First-principles data

1. Fe5Co6Ir [Cmmm]: DFT-r2SCAN E_f -0.17 eV per atom
2. Ag2Sc2GeO6 [C2/m]: DFT-r2SCAN E_f -2.23 eV per atom
3. ZrNbW [Imma]: DFT-r2SCAN E_f -0.03 eV per atom
4. TiNiRuGa [F-43m]: DFT-r2SCAN E_f -0.59 eV per atom
5. SrAg3Ga3 [R-3m]: DFT-r2SCAN E_f -0.21 eV per atom
6. Ti2CO [I41/amd]: DFT-r2SCAN E_f -1.93 eV per atom
7. K2AuTeO6 [C2/m]: DFT-r2SCAN E_f -1.05 eV per atom
8. YSc2Cu [Pnma]: DFT-r2SCAN E_f -0.11 eV per atom
9. Ir6InB5 [C2/m]: DFT-r2SCAN E_f -0.19 eV per atom
10. La4N2Te2Se [C2/m]: r²SCAN+rVV10 E_f -2.00 eV per atom
11. Mn2Fe3Ge [I41/amd]: DFT-r2SCAN E_f -0.01 eV per atom
12. Ag3PtBr8 [C222]: r²SCAN+rVV10 E_f -0.36 eV per atom
13. Sc2CF2 [R-3m]: r²SCAN+rVV10 E_f -2.71 eV per atom
14. Ba3BiAs [Cmmm]: r²SCAN+rVV10 E_f -1.18 eV per atom
15. RhPd14In [Amm2]: DFT-r2SCAN E_f -0.09 eV per atom
16. NaClF4 [I-4m2]: DFT-r2SCAN E_f -1.44 eV per atom